When MgHgSn2P4 (#82) (under uniaxial strain of +1.6% in the [001] direction) is calculated with DFT-r2SCAN, the lowest optical phonon at the zone centre (negative if imaginary) is 52.77 cm⁻¹.